First-principles data

the gas-phase dissociation IrCp(C2H4)⁺ → Ir(C2H4)⁺ + Cp by ωB97M-V//ωB97X-D3(BJ) (remark: not checked against measurements) => fragmentation energy at 0 K 4.49 eV
bare Mo(110), reaction [C5H13O2Si]* + Hf(NMe2)4 → NMe2* + [C5H13O2Si]Hf(NMe2)3* (Hf(NMe2)4 = tetrakis(dimethylamido)hafnium) at a full inhibitor layer of trimethoxy(propyl)silane (bound by Si(nPr)(OMe)3 → SiC5H13O2* + CH2O* + ½ H2; 2.0 per nm²), 1.54 nm² cell, gas at 10 Pa by transition-state theory on optB88-vdW//r2SCAN+rVV10 (remark: not checked against measurements; an unconfirmed saddle; with estimated vibrations) => lg(k/s⁻¹) for the reaction starting from the adsorbed state, 250 °C -13.8
low quartz (SiO<sub>2</sub>), complex of a substitutional C impurity at the O site and the F interstitial (C<sub>O</sub>–F<sub>i</sub>), charge 0, spin 1/2, about C1 symmetry, nucleus: O with 2 Si at 1.61 Å, 2.86 Å from the atom with the most spin by HSE06 => isotropic hyperfine parameter a for ¹⁷O -3.29 MHz, uniaxial hyperfine constant b of the oxygen-17 nucleus (A∥ = a + 2b) -3.26 MHz, ¹⁷O NQCC -5.05 MHz, EFG asymmetry (V<sub>xx</sub> − V<sub>yy</sub>)/V<sub>zz</sub> 0.28, local spin population from Voronoi analysis 0.018 electrons, p-orbital spin population in the atom's PAW sphere 0.014 electrons
a-InGaZnO (In:Ga:Zn = 1:3:6), Ga atom (neighbours O at 1.83, 1.87 and 1.88 Å; nearest metal Ga at 2.90 Å; 4.12 Å from the defect) with the most spin in its sphere at an O vacancy holding one H (charge 0; as H on metal; the missing O was bonded to 1 Ga and 3 Zn; nearest metals Ga at 1.8 Å, Zn at 1.9 Å, Zn at 2.2 Å, Zn at 2.7 Å and Zn at 3.3 Å) by r2SCAN (remark: a learned potential made the glass; this form is never the stable one in HSE06) => s-channel spin population in the atom's projector augmented-wave sphere 0.127 electrons, p-orbital spin population in the atom's PAW sphere 0.122 electrons, spin-up minus spin-down d occupation in the atom's PAW sphere 0.007 electrons
an isolated pair of neutral Co and As atoms, lowest electronic state found by scalar-relativistic r2SCAN => energy spacing of the two most stable electronic configurations identified at an interatomic distance of 0.25 Å 0.71 eV, energy spacing of the two most stable electronic configurations identified at an interatomic distance of 0.3 Å 0.09 eV, energy spacing of the two most stable electronic configurations identified at an interatomic distance of 0.35 Å 0.83 eV, energy spacing of the two most stable electronic configurations identified at an interatomic distance of 0.4 Å 0.33 eV, energy spacing of the two most stable electronic configurations identified at an interatomic distance of 0.45 Å 0.05 eV, energy spacing of the two most stable electronic configurations identified at an interatomic distance of 0.5 Å 0.19 eV
diamond cubic Si (No. 227), complex of a substitutional C atom and the N interstitial (C<sub>Si</sub>–N<sub>i</sub>), charge 0, C1 symmetry, local vibrational mode: the 4th highest of 5 by r2SCAN => fraction of the mode's kinetic energy localized on the defect's C atom 0.78, fraction of the mode's kinetic energy on a Si atom 1.98 Å from the defect's C atom 0.11, fraction of the mode's kinetic energy on a Si atom 2.02 Å from the defect's C atom 0.04, fraction of the mode's kinetic energy on a Si atom 2.00 Å from the defect's C atom 0.02, fraction of the mode's kinetic energy on a Si atom 1.73 Å from the defect's N atom 0.02, vibration angle of the defect's C atom from a ⟨110⟩ direction 10 deg
the gas-phase dissociative ionization e⁻ + Ni(CO)(PMe3) → Ni(CO) + PMe3⁺ + 2 e⁻ by PBE0-D3(BJ)//ωB97X-D3(BJ) (remark: not checked against measurements) => thermodynamic threshold energy at 0 K 9.55 eV
TS2 of the aqueous Si(OSiH<sub>3</sub>)(OH)<sub>2</sub>-OSiH<sub>3</sub> + H2O reaction assisted by HF (Si–O cleavage, cluster model of SiO<sub>2</sub>), 3 further explicit waters, etchant at 1 mol/L, associative path; at this point: 3 H transfers by ωB97M-V/SMD//B3LYP-D4 => Si–O(leaving group) Wiberg bond index 0.66, intrinsic atomic orbital partial charge on the central silicon atom 1.87 e, leaving-oxygen IAO charge -1.01 e
*PH<sub>2</sub> → *PH + *H on t-MoSi<sub>2</sub>(112) (tetragonal phase, Si-terminated) by RPBE//rev-vdW-DF2 (remark: not checked against measurements) => ΔE<sub>rxn</sub> (species adsorbed separately) -0.30 eV
monoclinic HfO<sub>2</sub> (P21/c), polar-phase (101) in-plane lattice, ε<sub>∥</sub> = -3%, this phase in its lowest-energy epitaxial orientation by LDA (remark: not checked against measurements; the monoclinic phase is strongly distorted) => min(a<sub>pc</sub>, b<sub>pc</sub>, c<sub>pc</sub>) 4.828 angstrom, b<sub>pc</sub> (a<sub>pc</sub> ≤ b<sub>pc</sub> ≤ c<sub>pc</sub>) 5.156 angstrom, maximum pseudocubic lattice parameter 5.412 angstrom
pristine (101) face of TiO<sub>2</sub> in the anatase structure, ordered monolayer of the sulfonic acid C8H18O3S (R-SO3H → RSO3* + H*, R = octyl, H* on a surface anion) by BEEF-vdW on rev-vdW-DF2 geometries (remark: this kind of calculation missed its lab check) => molecular areal density of lowest energy per molecule (candidates 2.58, 3.45 and 5.17) 2.58 molecules/nm²
gaseous SiI(OMe), name: iodo(methoxo)silicon by ωB97M-V//ωB97X-D3(BJ) (remark: not checked against measurements) => VIE 9.01 eV, adiabatic ionization energy 8.73 eV, electron affinity at the fixed neutral geometry 0.31 eV, AEA 0.73 eV, negative-ion vertical detachment energy 1.13 eV
gas-phase CH<sub>4</sub> oxidative addition at the iridium center of [Ir(acac)(CO)] affording [IrH(acac)(CH<sub>3</sub>)(CO)], acac: acetylacetonate by PBE0-D3(BJ)//ωB97X-D3(BJ) (remark: the same calculation in ωB97M-V missed its lab check on transition metals' reaction enthalpies) => molar reaction enthalpy Δ<sub>r</sub>H at T = 298 K -120.4 kJ mol⁻¹
AlH(CH<sub>3</sub>)<sub>2</sub>I* dissociation to AlH(CH<sub>3</sub>)I* + CH<sub>3</sub>* on Al<sub>3</sub>Ta(110)-Al by r2SCAN+rVV10//rev-vdW-DF2 (remark: this method puts whole depositions too far uphill) => ΔE<sub>rxn</sub> (species adsorbed separately) -0.45 eV
InGaZnO<sub>4</sub> quenched into the amorphous state at 270 K ps⁻¹, O atom (bonded to 2 Ga and 1 Zn; 2.74 Å from the defect) at an O vacancy holding two H (charge +2; as one H on metal and a hydroxyl; the missing O was bonded to 2 Ga and 1 Zn; nearest metals Ga at 1.8 Å, Zn at 1.9 Å, Ga at 2.4 Å, In at 2.8 Å and Zn at 3.6 Å) by r2SCAN (remark: such values missed their lab check; a learned potential made the glass; includes a lasting rearrangement of the glass) => C_Q (e²qQ/h) of ¹⁷O -5.17 MHz, electric-field-gradient (EFG) asymmetry η 0.70
gas-phase dissociation TeH(NMe2) → Te(NMe2) + H by r2SCAN-D4//ωB97X-D3(BJ) (remark: not checked against measurements) => BDE at 0 K 2.41 eV
Pt2/Pt(111), lowest total energy among the structures sampled, no cluster-surface reaction by r2SCAN+rVV10 (remark: this method missed its lab check; the program warned about an electronic state) => island binding energy per atom with respect to well-separated adatoms (> 0 if bound) 0.16 eV, E<sub>detach</sub> (one atom to an isolated adatom) 0.32 eV, excess energy per atom relative to the bulk metal 1.11 eV, mean adsorption energy per atom relative to free atoms (positive = exothermic) 5.00 eV
VAl<sub>3</sub> (No. 139), Al vacancy (Vac<sub>Al</sub>), Al3Ti-type structure by RPBE (remark: the same calculation in r2SCAN missed its lab check on diffusion in compounds) => in-plane migration energy E<sub>m</sub> (⊥ c) 0.68 eV, Q⊥c (formation plus migration), stoichiometric crystal at 300 °C 2.32 eV, basal-plane migration barrier relative to the lowest metastable state on the path 0.44 eV, activation energy for migration along [001] 1.08 eV, defect formation energy plus migration barrier along the c axis, stoichiometric crystal at 300 °C 2.71 eV
bare (100) face of MgO, surface Mg atom (bonded to 5 O, and to F of the adsorbate; level with the adsorbate-free surface's top heavy atom) beside reacted F2 (split into 2 × F (on Mg)), adsorption density 0.71 nm⁻² by r2SCAN ΔSCF on r2SCAN+rVV10 geometries (remark: its lab check passed, but had no case like this; its calibration, in a metal, may not carry over; other products may be lower) => Mg 2p3/2 XPS binding energy referred to the vacuum level of the surface before adsorption and calibrated to a single measured peak 54.21 eV
cleavage of the MoHCl<sub>2</sub>–Cl bond in gas-phase MoHCl<sub>3</sub> by ωB97M-V//ωB97X-D3(BJ) (remark: not checked against measurements) => BDE at 0 K 3.82 eV
(111) surface of TiN with a full oxygen overlayer where the next nitrogen layer would lie and hydrogen on every third oxygen atom, F atom (in F4S, which has no bond to the surface; bonded to S; one of 2 alike) of reacted SF6 (split into F4S (with no bond to the surface) and 2 × F (on Ti)), adsorption density 1.08 nm⁻² by RPBE ΔSCF on r2SCAN+rVV10 geometries (remark: not checked against measurements; an idealized termination; other products may be lower; a charge-transfer final state, so the main line may lie higher) => chemical shift of the fluorine 1s binding energy relative to fluorine bonded to sulfur in SF<sub>6</sub> vapour, corrected by adding the work function of the adsorbate-free surface -3.95 eV
aqueous conversion of [CuI(H2O)4]⁺ (square pyramidal, doublet) to [CuI(H2O)5]⁺ (octahedral, doublet), reaction balanced with liquid water by ωB97M-V/SMD//B3LYP-D4 with 12 explicit outer waters and a learned potential's vibrations (remark: not checked against measurements; unsure by about 10 kJ/mol) => ΔG⦵ at 25 °C 9.0 kJ mol⁻¹
(110) slab in vacuum with 10 cation layers cleaved from bulk rock-salt AlN (space group Fm-3m), clean surface by r2SCAN+rVV10 (remark: the same calculation in HSE06 missed its lab check; the k-mesh can miss a band edge) => ionisation energy from the bulk band edge (mean of both faces) 5.51 eV
CoTaSi (No. 62), r2SCAN-relaxed structure, b < a < c by r2SCAN + Boltzmann transport with a constant mean free path (remark: not checked against measurements) => three-axis average of the transverse orbital MR at a field-mean free path product of 100 T nm 2.3 %, three-axis average of the transverse orbital MR at a field-mean free path product of 1000 T nm 76 %, longitudinal orbital MR ratio [ρ(B) − ρ(0)]/ρ(0) at Bℓ = 100 T nm, three-axis mean 0.85 %, longitudinal orbital MR ratio [ρ(B) − ρ(0)]/ρ(0) at Bℓ = 1000 T nm, three-axis mean 20 %
lutetium-doped wurtzite GaN (16.7% of cation sites), (0001) film, -1% biaxial strain, one Ga<sub>40</sub>Lu<sub>8</sub>N<sub>48</sub> SQS by r2SCAN (remark: not checked against measurements) => longitudinal wave velocity along the c axis at constant electric displacement 6.79 km/s
gallium zinc oxide (amorphous, 1 Ga per 1 Zn), Zn atom (neighbours O at 1.96, 1.96 and 1.99 Å; nearest metal Zn at 2.95 Å; 1.91 Å from the defect) with the most spin in its sphere at an O vacancy (charge +1; the missing O was bonded to 2 Ga and 1 Zn; nearest metals Zn at 1.9 Å, Ga at 2.1 Å, Ga at 2.3 Å, Ga at 3.2 Å and Zn at 3.2 Å) by LAK on r2SCAN geometries (remark: a learned potential made the glass; it may ionize in a larger cell; this form is never the stable one in HSE06) => s-channel spin population in the atom's projector augmented-wave sphere 0.100 electrons, p-orbital spin population in the atom's PAW sphere 0.060 electrons, spin-up minus spin-down d occupation in the atom's PAW sphere -0.008 electrons
a-InGaZnO (In:Ga:Zn = 2:1:2), In atom (neighbours O at 2.08, 2.08, 2.10 and 2.11 Å; nearest metal Zn at 3.23 Å; 4.71 Å from the defect) at an O vacancy (charge +1; the missing O was bonded to 1 In, 1 Ga and 1 Zn; nearest metals Ga at 1.7 Å, Zn at 1.9 Å, In at 2.1 Å, Zn at 3.3 Å and In at 3.4 Å) by LAK on r2SCAN geometries (remark: not checked against measurements; a learned potential made the glass; the isotropic part lacks core polarization; this form is never the stable one in HSE06) => isotropic hyperfine parameter a for In-115 105 MHz, smallest-magnitude principal value of the ¹¹⁵In hyperfine tensor 102 MHz, principal ¹¹⁵In hyperfine coupling constant of intermediate magnitude 102 MHz, largest-magnitude principal value of the ¹¹⁵In hyperfine tensor 112 MHz
gaseous SiH3Br⁺, doublet, cation of: bromosilane by ωB97X-D3(BJ) => highest Hirshfeld spin population among the hydrogen atoms 0.05, integrated spin density on the Br atom (Hirshfeld partitioning) 0.90
the gas-phase ion-pair formation e⁻ + HOI → OH⁻ + I⁺ + e⁻ by ωB97M-V//ωB97X-D3(BJ) (remark: not checked against measurements) => thermodynamic threshold energy at 0 K 10.55 eV
bare W(110), reaction [C4H10O3P]* + MoCl5 → Cl* + [C4H10O3P]MoCl4* at a full inhibitor layer of butylphosphonic acid (bound by BuPO3H2 → PC4H10O3* + ½ H2; 5.4 per nm²), less one molecule per cell,, 1.48 nm² cell, gas at 10 Pa by transition-state theory on rev-vdW-DF2//r2SCAN+rVV10 (remark: not checked against measurements; from a constrained structure, not a true saddle; the adsorbed precursor is ionized, so this holds only at about one per cell; the product can fall back, so it assumes a further step that takes 1 s; the reference layer relaxed to a lower form; the top may be a constrained point on the way into the layer; with estimated vibrations) => log10 of the net rate per site in s⁻¹ at 250 °C, for this reaction in the absence of competing ones 0.3, log10 of the net rate per site in s⁻¹ at 400 °C, for this reaction in the absence of competing ones -0.2, log10 of the net rate per site in s⁻¹ at 550 °C, for this reaction in the absence of competing ones -1.3
Sb in place of one Ru atom 0.7 Å below the Ru(10-10) surface, Sb relaxes off the site by rev-vdW-DF2 => perpendicular height of antimony measured from the outermost atoms of the clean surface 0.83 angstrom, deviation of the antimony atom from the regular lattice position 1.51 angstrom, distance from the antimony atom to its nearest ruthenium neighbor 2.70 angstrom, Sb Bader charge 0.17 e, Δr<sub>max</sub> (host atoms) 0.04 angstrom
gaseous SeH(iPr)⁻, doublet, in loosely held pieces, anion of: hydrido(isopropyl)selenium by ωB97X-D3(BJ) (remark: the ion is at best metastable) => ZPVE 2.594 eV